Calculated properties

Compound & Symmetry & Theory & Remark & Result \\
\hline
Na2CuFeO4 & P2/m, #10 & HSE06 & without scattering by spins & 300 K lattice thermal conductivity (LTC) along a from the Peierls–Boltzmann equation using HSE06 13.57 W/(m K); HSE06-BTE κl ∥ b at 300 K 14.85 W/(m K); phonon thermal conductivity along c at 300 K from Boltzmann transport calculations with the HSE06 hybrid functional 7.64 W/(m K); isotopically pure mean κL at 300 K (HSE06, BTE) 11.83 W/(m K); κL along the highest-κL direction (BTE, HSE06, 300 K) 14.85 W/(m K) \\
InAlAs2 & R3m, #160 & HSE06 & - & 300 K lattice thermal conductivity (LTC) along a from the Peierls–Boltzmann equation using HSE06 28.73 W/(m K); HSE06-BTE κl ∥ b at 300 K 28.73 W/(m K); phonon thermal conductivity along c at 300 K from Boltzmann transport calculations with the HSE06 hybrid functional 21.78 W/(m K); phonon MFP at 50% of cumulative κL at 300 K from the HSE06 Boltzmann transport equation 180.5 nm; isotopically pure mean κL at 300 K (HSE06, BTE) 26.46 W/(m K); relative weight of the four-phonon channel in the scattering of phonons that carry heat, from HSE06-based Boltzmann transport at 300 K 11.8 % \\
strontium metatantalate & Pbcn, #60 & HSE06 & - & 300 K lattice thermal conductivity (LTC) along a from the Peierls–Boltzmann equation using HSE06 2.65 W/(m K); HSE06-BTE κl ∥ b at 300 K 2.36 W/(m K); phonon thermal conductivity along c at 300 K from Boltzmann transport calculations with the HSE06 hybrid functional 5.15 W/(m K); phonon MFP at 50% of cumulative κL at 300 K from the HSE06 Boltzmann transport equation 24.3 nm; isotopically pure mean κL at 300 K (HSE06, BTE) 3.42 W/(m K); relative weight of the four-phonon channel in the scattering of phonons that carry heat, from HSE06-based Boltzmann transport at 300 K 6.0 % \\
LaGdO2 & R-3m, #166 & HSE06 & without scattering by electrons or spins, k-mesh untested; metallic, and in good metals electrons carry most of the heat; the lattice part leaves out scattering by electrons, so may be too high & 300 K lattice thermal conductivity (LTC) along a from the Peierls–Boltzmann equation using HSE06 29.77 W/(m K); HSE06-BTE κl ∥ b at 300 K 29.77 W/(m K); phonon thermal conductivity along c at 300 K from Boltzmann transport calculations with the HSE06 hybrid functional 17.93 W/(m K); isotopically pure mean κL at 300 K (HSE06, BTE) 27.52 W/(m K); κL along the highest-κL direction (BTE, HSE06, 300 K) 29.77 W/(m K) \\
Al2MoO6 & P4_2/mnm, #136 & HSE06 & - & 300 K lattice thermal conductivity (LTC) along a from the Peierls–Boltzmann equation using HSE06 10.44 W/(m K); HSE06-BTE κl ∥ b at 300 K 10.44 W/(m K); phonon thermal conductivity along c at 300 K from Boltzmann transport calculations with the HSE06 hybrid functional 8.57 W/(m K); phonon MFP at 50% of cumulative κL at 300 K from the HSE06 Boltzmann transport equation 26.7 nm; isotopically pure mean κL at 300 K (HSE06, BTE) 9.97 W/(m K); relative weight of the four-phonon channel in the scattering of phonons that carry heat, from HSE06-based Boltzmann transport at 300 K 6.6 % \\
Ba4ZrO6 & R-3c, #167 & HSE06 & - & 300 K lattice thermal conductivity (LTC) along a from the Peierls–Boltzmann equation using HSE06 1.49 W/(m K); HSE06-BTE κl ∥ b at 300 K 1.49 W/(m K); phonon thermal conductivity along c at 300 K from Boltzmann transport calculations with the HSE06 hybrid functional 2.38 W/(m K); phonon MFP at 50% of cumulative κL at 300 K from the HSE06 Boltzmann transport equation 6.9 nm; isotopically pure mean κL at 300 K (HSE06, BTE) 1.79 W/(m K); relative weight of the four-phonon channel in the scattering of phonons that carry heat, from HSE06-based Boltzmann transport at 300 K 12.3 % \\
aluminum tetraoxycarbide & Cmc2_1, #36 & HSE06 & - & 300 K lattice thermal conductivity (LTC) along a from the Peierls–Boltzmann equation using HSE06 60.58 W/(m K); HSE06-BTE κl ∥ b at 300 K 37.91 W/(m K); phonon thermal conductivity along c at 300 K from Boltzmann transport calculations with the HSE06 hybrid functional 47.16 W/(m K); phonon MFP at 50% of cumulative κL at 300 K from the HSE06 Boltzmann transport equation 204.1 nm; isotopically pure mean κL at 300 K (HSE06, BTE) 48.64 W/(m K); relative weight of the four-phonon channel in the scattering of phonons that carry heat, from HSE06-based Boltzmann transport at 300 K 3.2 % \\
CdAl10O16 & R3m, #160 & HSE06 & - & 300 K lattice thermal conductivity (LTC) along a from the Peierls–Boltzmann equation using HSE06 9.47 W/(m K); HSE06-BTE κl ∥ b at 300 K 9.47 W/(m K); phonon thermal conductivity along c at 300 K from Boltzmann transport calculations with the HSE06 hybrid functional 11.53 W/(m K); phonon MFP at 50% of cumulative κL at 300 K from the HSE06 Boltzmann transport equation 67.3 nm; isotopically pure mean κL at 300 K (HSE06, BTE) 10.25 W/(m K); relative weight of the four-phonon channel in the scattering of phonons that carry heat, from HSE06-based Boltzmann transport at 300 K 4.0 % \\
LuZnGaO4 & R3m, #160 & HSE06 & - & 300 K lattice thermal conductivity (LTC) along a from the Peierls–Boltzmann equation using HSE06 10.43 W/(m K); HSE06-BTE κl ∥ b at 300 K 10.43 W/(m K); phonon thermal conductivity along c at 300 K from Boltzmann transport calculations with the HSE06 hybrid functional 11.68 W/(m K); phonon MFP at 50% of cumulative κL at 300 K from the HSE06 Boltzmann transport equation 291.2 nm; isotopically pure mean κL at 300 K (HSE06, BTE) 10.90 W/(m K); relative weight of the four-phonon channel in the scattering of phonons that carry heat, from HSE06-based Boltzmann transport at 300 K 17.3 % \\
KSrNb2O6F & Immm, #71 & HSE06 & - & 300 K lattice thermal conductivity (LTC) along a from the Peierls–Boltzmann equation using HSE06 3.93 W/(m K); HSE06-BTE κl ∥ b at 300 K 3.48 W/(m K); phonon thermal conductivity along c at 300 K from Boltzmann transport calculations with the HSE06 hybrid functional 1.11 W/(m K); phonon MFP at 50% of cumulative κL at 300 K from the HSE06 Boltzmann transport equation 3.5 nm; isotopically pure mean κL at 300 K (HSE06, BTE) 2.84 W/(m K); relative weight of the four-phonon channel in the scattering of phonons that carry heat, from HSE06-based Boltzmann transport at 300 K 15.6 % \\
α-vanadyl sulfate & - & HSE06+D3 & without scattering by spins & 300 K lattice thermal conductivity (LTC) along a from the Peierls–Boltzmann equation using HSE06 15.11 W/(m K); HSE06-BTE κl ∥ b at 300 K 15.11 W/(m K); phonon thermal conductivity along c at 300 K from Boltzmann transport calculations with the HSE06 hybrid functional 4.29 W/(m K); κL along the highest-κL direction (BTE, HSE06, 300 K) 15.11 W/(m K); isotopically pure mean κL at 300 K (HSE06, BTE) 11.54 W/(m K) \\
InAlP2 & P-4m2 & HSE06 & - & 300 K lattice thermal conductivity (LTC) along a from the Peierls–Boltzmann equation using HSE06 44.06 W/(m K); HSE06-BTE κl ∥ b at 300 K 44.06 W/(m K); phonon thermal conductivity along c at 300 K from Boltzmann transport calculations with the HSE06 hybrid functional 30.36 W/(m K); phonon MFP at 50% of cumulative κL at 300 K from the HSE06 Boltzmann transport equation 346.5 nm; isotopically pure mean κL at 300 K (HSE06, BTE) 39.60 W/(m K); relative weight of the four-phonon channel in the scattering of phonons that carry heat, from HSE06-based Boltzmann transport at 300 K 7.5 % \\